DFT results

The (010) surface plane of orthorhombic intermetallic Sc<sub>6</sub>IrCo<sub>5</sub> in Cmmm (film 6.6 angstroms in thickness) was studied in hybrid DFT (HSE06), where its calculated E<sub>gap</sub> equals 0.00 eV.